DFT results

TiCu3In2 [P4/mmm] by optB86b-vdW -> net magnetization 0.12 μB per atom
MnRhTe [F-43m] by LDA+SOC -> net magnetization 1.33 μB per atom